Computed values

ScPd4Sb in C2/m; r²SCAN; magnitude of the Sb quadrupole coupling constant 147 MHz; max. NQR freq. (Sb) 40.6 MHz
Y2Ag3Sn in Fmmm; r²SCAN; imaginary dielectric function ε2 (interband only) at 0.5 eV 93; imaginary dielectric function ε2 (interband only) at 0.75 eV 46; imaginary dielectric function ε2 (interband only) at 1 eV 28; imaginary dielectric function ε2 (interband only) at 1.25 eV 20; imaginary dielectric function ε2 (interband only) at 1.5 eV 18; imaginary dielectric function ε2 (interband only) at 2 eV 11
EuCd11 in I4_1/amd; r²SCAN; dNN(Cd–Cd) 2.88 angstrom; dNN(Eu–Cd) 3.63 angstrom
SrPd3Al2 in Cmcm; r²SCAN; principal EFG component Vzz at the Sr site -3.78 ×10²¹ V/m²; ηQ(Sr) 0.63; magnitude of the Sr quadrupole coupling constant 27.9 MHz; max. NQR freq. (Sr) 4.50 MHz; principal EFG component Vzz at the Al site -0.78 ×10²¹ V/m²; ηQ(Al) 0.74
GdPd5As in P4/mmm; r²SCAN; mean atomic volume 17.1 Å³/atom
BaIrSb2 in Cmcm; r2SCAN+rVV10; interband ε2 averaged over 800–2500 nm 26
MnSnSb in Fddd; r²SCAN; dNN(Mn–Mn) 2.77 angstrom; dNN(Mn–Sb) 2.86 angstrom; dNN(Mn–Sn) 2.90 angstrom
Li2PbNpCl8 in P-1; r2SCAN+rVV10; dNN(Li–Cl) 2.32 angstrom; dNN(Np–Cl) 2.58 angstrom; dNN(Pb–Cl) 2.83 angstrom
HoI2Br in C2/m; r2SCAN+rVV10; electron effective mass m* 1.10 m0
AgSn4Se8 in R-3m, 119Sn Mössbauer spectrum; r2SCAN+rVV10; average Mössbauer isomer shift (IS) referenced to CaSnO3 or SnO2 1.76 mm/s
LiMnVF6 in P4_2nm; r2SCAN+U shifted to the HSE06 gap; index of refraction at 589 nm for light polarized perpendicular to the c-axis 1.51; index of refraction along c at a wavelength of 589 nm 1.53
NbCoB2 in Pnma; r²SCAN; interband ε2 averaged over 800–2500 nm 44
V2Te2O9 in P2_1/c; r²SCAN; C46 -1.2 GPa
C17H18O3 in P-1; r2SCAN+rVV10; G 5.7 GPa; Young's modulus of elasticity 15.1 GPa; Poisson's ratio (μ) 0.32; crystallographic density Dx 1.37 g/cm3; bulk modulus 13.2 GPa; A^U 1.5
SrPt2In in R-3m; r²SCAN; ρλ along the worst axis 59.2 ×10⁻¹⁶ Ω m²
K2HgSnI6 in R3; r2SCAN+rVV10; dNN(Hg–I) 2.74 angstrom; dNN(Sn–I) 2.95 angstrom; dNN(K–I) 3.44 angstrom
LiLaPdSn in F-43m; r²SCAN; La 5d orbital occupancy per atom 2.5; occupied La 5d band center relative to the valence band maximum -2.00 eV; La 4f orbital occupancy per atom 0.2; occupied La 4f band center relative to the valence band maximum -2.08 eV; Pd 4d orbital occupancy per atom 9.2; occupied Pd 4d band center relative to the valence band maximum -3.03 eV
Sc3Ru3Ge2B in P-62m; r²SCAN; ratio of absorption cross-section to particle volume for a small sphere suspended in water at wavelengths of 400 to 700 nm 11 μm²/μm³; ratio of absorption cross-section to particle volume for a small sphere suspended in water at wavelengths of 700 to 1350 nm 2.4 μm²/μm³
Rb2KTlI4 in P2/m; r2SCAN+rVV10 shifted to the HSE06 gap; long-wavelength limit of the optical refractive index n∞ 1.86; ε_inf 3.44; index of refraction at 589 nm 1.92; birefringence Δn at long wavelengths 0.008; optical birefringence at 589 nm 0.011; Abbe number 19
LaYGaAl in Amm2; r²SCAN; reflectivity for light of wavelength 450 nm 49 %; reflectivity for light of wavelength 550 nm 47 %; reflectivity for light of wavelength 633 nm 48 %; reflectivity for light of wavelength 650 nm 48 %
Tl2U2TiSe6 in C2/m; r2SCAN+rVV10; μ_U 2.30 μ_B; μ_Ti 0.93 μ_B
Fr3PuO4(OH)2·3H2O in C2/c; r2SCAN+U; average Bader volume of Fr 38.7 Å^3; average Bader volume of Pu 13.7 Å^3; average Bader volume of O 17.3 Å^3; average Bader volume of H 2.1 Å^3
C8H8Cl2CoN2S2 in C2/c; r2SCAN+rVV10; bulk modulus B 19 GPa
C14H13N3O7 in P-1; r2SCAN+rVV10; electron DOS effective mass 13 m0; effective DOS Nc (T = 300 K) 1.2e+21 per cm³; energy offset of the second conduction band from the first 0.01 eV; effective mass of holes 8.1 m0; mh* (DOS) 7.9 m0; effective density of states for holes at T = 300 K 5.5e+20 per cm³